Mg2HgZn2Se5 in I-4m2, #119
functional: HSE06 + spin-orbit coupling
undoped Seebeck coefficient (900 K): -748 μV/K

Ba2PrRuO6 in C2/m, #12
functional: r2SCAN
widest phonon gap: 102 cm-1

NbPtAu in Cmcm, #63
functional: r2SCAN
field gradient Vzz (Au): -3.54 ×10²¹ V/m²
field gradient's asymmetry (Au): 0.90
quadrupole coupling size (Au): 46.8 MHz
highest NQR line (Au): 26.4 MHz

Au4InSn12 in Im-3, #204
functional: r2SCAN
field gradient Vzz (Au): 8.27 ×10²¹ V/m²
field gradient's asymmetry (Au): 0.00
quadrupole coupling size (Au): 109 MHz
highest NQR line (Au): 54.7 MHz

Zn3Se2S in Cc, #9, gadolinium substitutional on zinc, under growth conditions most conducive to the defect, on the 4a site at (0, 0.08, 0)
functional: r2SCAN with HSE06 band edges
formation energy with Fermi level at valence band top (charge +1): -0.06 eV
formation energy with Fermi level at valence band top (charge 0): 2.59 eV

Ba5Pt2O9 in P321, #150, oxygen interstitial
functional: r2SCAN with HSE06 band edges
remark: further charges may be stable
zero phonon line (electron capture at charge 0): 2.25 eV

Li2(OH)I in Pnma, #62, holmium substitutional on lithium
functional: r2SCAN with HSE06 band edges
remark: 4f levels left out
transition level below conduction band (+1/0): 0.96 eV
transition level below conduction band (0/-1): 0.19 eV

Cu2CdGeSe2S2 in Fmm2, #42
functional: r2SCAN
rms displacement at 298 K (Ge, a): 0.093 Å
rms displacement at 298 K (Ge, b): 0.092 Å
rms displacement at 298 K (Ge, c): 0.089 Å
rms displacement at 298 K (Se, a): 0.108 Å
rms displacement at 298 K (Se, b): 0.098 Å
rms displacement at 298 K (Se, c): 0.099 Å